DFT results

- amorphous InGaZnO4 quenched at 3 K/ps, metal atom (of those within 4 Å) whose 1s level changes most at interstitial H (charge +1): r2SCAN ΔSCF (remark: not checked against measurements; a learned potential made the glass; most sites include a lasting rearrangement of the glass) 1σ spread of the Zn 2p core-level binding-energy shift over 7 sites where that atom is Zn 0.34 eV